formula & case & functional & remark & bond dissociation energy D_0 [eV] \\
\hline
gas-phase dissociation AlMe2(NMe2) → AlMe2 + NMe2 & - & PBE0-D3(BJ)//ωB97X-D3(BJ) & not checked against measurements & 3.85 \\
gas-phase dissociation GeMeF → GeF + CH3 & - & CCSD(T)//ωB97X-D3(BJ) & not checked against measurements & 2.79 \\
gas-phase dissociation InMe(NH2)2 → InMe(NH2) + NH2 & - & CCSD(T)//ωB97X-D3(BJ) & not checked against measurements & 3.18 \\
the gas-phase dissociation GeH3(NMe2) → GeH3 + NMe2 & - & ωB97M-V//ωB97X-D3(BJ) & not checked against measurements & 2.98 \\
gas-phase dissociation InMe2(SiCl3) → InMe(SiCl3) + CH3 & - & PBE0-D3(BJ)//ωB97X-D3(BJ) & not checked against measurements & 2.57 \\
Ga(NH$_3$) + Cl channel of gas-phase GaCl(NH$_3$) dissociation & - & CCSD(T)//ωB97X-D3(BJ) & not checked against measurements & 4.76 \\
Mn(CO) + I channel of gas-phase MnI(CO) dissociation & - & r²SCAN-D4//ωB97X-D3(BJ) & not checked against measurements; a ligand is only loosely held, with no true bond & 3.78 \\
GeBr$_3$ + Br channel of gas-phase GeBr$_4$ dissociation & - & CCSD(T)//ωB97X-D3(BJ) & not checked against measurements & 3.09 \\
gas-phase dissociation TiCp2Cl2 → TiCpCl2 + Cp & - & r²SCAN-D4//ωB97X-D3(BJ) & not checked against measurements & 2.34 \\
IrCl + F channel of gas-phase IrFCl dissociation & - & CCSD(T)//ωB97X-D3(BJ) & not checked against measurements & 4.69 \\
the gas-phase dissociation BClBr2 → BClBr + Br & - & ωB97M-V//ωB97X-D3(BJ) & not checked against measurements & 4.26 \\
BrO + H channel of gas-phase HOBr dissociation & - & CCSD(T)//ωB97X-D3(BJ) & not checked against measurements & 4.13 \\
the gas-phase dissociation CClBr2 → CClBr + Br & - & CCSD(T)//ωB97X-D3(BJ) & not checked against measurements & 2.16 \\
the gas-phase dissociation GeCl2(py) → GeCl(py) + Cl & py: pyridine & r²SCAN-D4//ωB97X-D3(BJ) & not checked against measurements & 3.91 \\
the gas-phase dissociation InFCl2 → InCl2 + F & - & PBE0-D3(BJ)//ωB97X-D3(BJ) & not checked against measurements & 4.30 \\
the gas-phase dissociation CH2=CMeCOOMe → CH3C(CH2)CO2 + CH3 & parent molecule: methyl methacrylate & r²SCAN-D4//ωB97X-D3(BJ) & not checked against measurements & 3.18 \\